Simulation summary

Crystal & Symmetry & Case & Theory & Remark & Largest lasting moment of a d shell in the paramagnet [μB] & Largest instantaneous moment of a d shell [μB] \\
\hline
YMoO3 & Pnma & (100) surface, 11.8 Å film & PBEsol+DMFT & not the ground state & 2.641 & 2.843 \\